[HSE06] monoclinic InGaZnO4 (P2/m), interstitial nitrogen atom (N_i), Ga and Zn ordered in rows, charge +1, spin 1, about Cs symmetry, nucleus: Ga with 5 O at 1.87 to 2.11 Å, 2.59 Å from the atom with the most spin (remark: this charge is never the stable one; the isotropic part lacks core polarization): smallest-magnitude principal value of the ⁶⁹Ga hyperfine tensor = 14.3 MHz, intermediate-magnitude principal value of the ⁶⁹Ga hyperfine tensor = 14.9 MHz, ⁶⁹Ga principal hyperfine coupling constant (largest in magnitude) = 21.0 MHz
[HSE06] wurtzite GaN (P63mc), Si on N's site, charge 0, spin 1/2, about C1 symmetry, nucleus: Ga with 4 N at 1.92 to 1.95 Å, 5.0 Å from the atom with the most spin (remark: the isotropic part lacks core polarization): smallest-magnitude principal value of the ⁶⁹Ga hyperfine tensor = 13.2 MHz, intermediate-magnitude principal value of the ⁶⁹Ga hyperfine tensor = 14.2 MHz, ⁶⁹Ga principal hyperfine coupling constant (largest in magnitude) = 23.2 MHz
[HSE06] GaAs, fluorine substituting for arsenic (F_As), charge +1, spin 1/2, about Cs symmetry, nucleus: Ga with 3 As at 2.45 to 2.48 Å, with the most spin (remark: this charge is never the stable one; the isotropic part lacks core polarization): smallest-magnitude principal value of the ⁶⁹Ga hyperfine tensor = 1427 MHz, intermediate-magnitude principal value of the ⁶⁹Ga hyperfine tensor = 1429 MHz, ⁶⁹Ga principal hyperfine coupling constant (largest in magnitude) = 1666 MHz
[HSE06] monoclinic Ga2O3, zinc substituting for gallium (Zn_Ga), charge +1, spin 1, on the Ga site with 4 O at a mean 1.84 Å, about Cs symmetry, nucleus: Ga with 4 O at 1.81 to 1.91 Å, 1.91 Å from the atom with the most spin, mean of 2 alike (remark: the isotropic part lacks core polarization): smallest-magnitude principal value of the ⁶⁹Ga hyperfine tensor = -31.1 MHz, intermediate-magnitude principal value of the ⁶⁹Ga hyperfine tensor = -32.0 MHz, ⁶⁹Ga principal hyperfine coupling constant (largest in magnitude) = -32.8 MHz
[HSE06] GaP, missing phosphorus atom (V_P), charge 0, spin 1/2, about Cs symmetry, nucleus: Ga with 3 P at 2.39 to 2.49 Å, 3.59 Å from the atom with the most spin (remark: this charge is never the stable one; rough, as it's sensitive to the k-mesh; the isotropic part lacks core polarization): smallest-magnitude principal value of the ⁶⁹Ga hyperfine tensor = 278 MHz, intermediate-magnitude principal value of the ⁶⁹Ga hyperfine tensor = 279 MHz, ⁶⁹Ga principal hyperfine coupling constant (largest in magnitude) = 323 MHz